Simulation summary

HSE06 predicts that a (001)-oriented K2NiF4-type Cs$_{2}$AgF$_{4}$ surface (space group I4/mmm, #139) (film 14.4 angstroms in thickness) has a work function of 4.81 eV.
HSE06 predicts that the (11-20) surface of FrZnBi (space group P-6m2) (9.4 Å film) has a theoretical E$_{g}$ (direct) of 1.146 eV.
HSE06 predicts that Hg$_{2}$Zn$_{6}$SeS$_{7}$ (space group P1, #1) (intermediate pair) has a shortest Se–Se distance of 5.490 Å.
TASK gives Be$_{3}$ZnCd$_{2}$Se$_{3}$Te$_{3}$ (space group P31m, #157) a hole conductivity effective mass (directional harmonic mean) of 0.400 m_0.
r2SCAN predicts that the (11-20) surface of Co4NiCu2 (space group R3m) (6.1 Å film) has a work function of 4.44 eV.
SevenNet-l3i5+D3(BJ) (machine-learned potential) gives Sn3S5Se (space group P31m) a V/N of 23.2 A^3/atom.
r2SCAN gives Hg substituting for Zn in Mg3Pt4Zn (space group C2/m) (1 in 4) a lattice constant a of 5.864 Å, a lattice constant b of 5.857 Å, a c-axis length of 7.724 Å, a mean dopant–neighbour distance over the 12 closest atoms of 2.843 Å and a volumetric strain based on volume per atom of 1.725 %.
PET-OMat-S (machine-learned potential) gives substitutional Cd on the Al site (site 2 of 2) in Sc$_{12}$InAl$_{3}$ (space group P4/mmm, #123) (on 1 of 6 sublattice sites) a ΔE$_{sub}$ of 0.49 eV.
PBEsol predicts that a two-dimensional crystal of W$_{2}$Mo$_{3}$S$_{9}$Se (remark: doubtful) has an ionisation energy of 5.72 eV.
r2SCAN predicts that the (110) surface of Hf5CN4 (space group I4/mmm) (9.0 Å film) has a work function of 2.15 eV.
PBEsol gives Sb substituting for Zn in La2ZnCrO6 (space group R-3) (1 in 4) a total magnetization of the cell of 11 Bohr magnetons and a largest local spin magnetic moment μ$_{spin}$ of 2.220 Bohr magnetons.
optB86b-vdW gives a (11$\bar{2}$0)-oriented KOsF$_{6}$ surface (space group R$\bar{3}$, #148) (film 11.3 angstroms in thickness) a largest local spin magnetic moment μ$_{spin}$ of 2.179 Bohr magnetons.